Calculated properties

According to GGA-PBEsol, TaMnPb2Si2 [C2/m] has a density of states within about 0.2 eV of the Fermi level of 0.590 states/eV per atom, a spin polarisation near the Fermi level of -28.60 % and a largest spin moment on one atom of 3.575 μB.
At the GGA-PBE level, AuAgSn2In2 [P-6m2] (remark: doubtful) shows a density of states within about 0.2 eV of the Fermi level of 0.370 states/eV per atom.
At the GGA-PBE level, titanium zirconium molybdenum silicide (Ti$_{2}$ZrMoSi$_{4}$) [Pm] (uniaxial [001] strain of -2%) (remark: doubtful: the cell may not be fully relaxed) shows a density of states within about 0.2 eV of the Fermi level of 0.584 states/eV per atom and a uniaxial stress, positive in tension of -3.178 GPa.
According to r²SCAN, MgTlGe [P63mc] has a density of states within about 0.2 eV of the Fermi level of 0.388 states/eV per atom.